Mg5N2TeF2 in I4/mmm was studied in r2SCAN+rVV10, where its net spin moment equals 0.00 μB/atom.
CsBi2CuS4 in R3m was studied in r2SCAN+rVV10, where its net spin moment equals 0.00 μB/atom.
Within r2SCAN+rVV10, Li2C6Te in P-3m1 is found to have a net spin moment of 0.00 μB/atom.
Within r²SCAN, TlBiF4 in P2_1 is found to have a net spin moment of 0.00 μB/atom.
ZnC2O4 in C2/m was studied in r²SCAN, where its net spin moment equals 0.00 μB/atom.
PdPtSnO6 in R3 was studied in r2SCAN+rVV10, where its net spin moment equals 0.00 μB/atom.
Th3RhIr2P3 in P-3m1 was studied in r²SCAN, where its net spin moment equals 0.00 μB/atom.
PaPtGe in P6_3/mmc was studied in r²SCAN, where its net spin moment equals 0.00 μB/atom.
Within PBE, Rb4MnSe3 in Cc is found to have a net spin moment of 0.00 μB/atom.
pyrite-type MgTe2 was studied in HSEsol, where its net spin moment equals 0.00 μB/atom.
Cs2Pb2S3 in C2 was studied in r²SCAN, where its net spin moment equals 0.00 μB/atom.
Within r²SCAN, V2O(BO3) in Pnma is found to have a net spin moment of 0.00 μB/atom.
Within r²SCAN, Mn3ZnGa in I4mm (remark: the magnetic order is undecided) is found to have a net spin moment of 0.86 μB/atom.
Within PBE, HoPdSb in F-43m (remark: 4f moments left out) is found to have a net spin moment of 0.00 μB/atom.
Fe4Sb3S5 in P1 was studied in PBE, where its net spin moment equals 0.00 μB/atom.
Y3Ni3Bi2Sb in P3m1 was studied in r²SCAN, where its net spin moment equals 0.00 μB/atom.
Within PBE, BaI8 in P2/m is found to have a net spin moment of 0.00 μB/atom.
WF3 in Pm-3m was studied in r2SCAN+U+rVV10, where its net spin moment equals 0.00 μB/atom.
Within r2SCAN+U+rVV10, Cs3Mo2Br9 in R3m is found to have a net spin moment of 0.00 μB/atom.
Within r²SCAN, NaCdSb in P4/nmm is found to have a net spin moment of 0.00 μB/atom.
Within r2SCAN+rVV10, WS4 in Cm is found to have a net spin moment of 0.00 μB/atom.
Li2Cr3V2S8 in P-3m1 was studied in r2SCAN+rVV10, where its net spin moment equals 0.00 μB/atom.
UCoNi in Cmcm was studied in r²SCAN, where its net spin moment equals 0.20 μB/atom.
Within r²SCAN, NbAl2 in I41/amd is found to have a net spin moment of 0.00 μB/atom.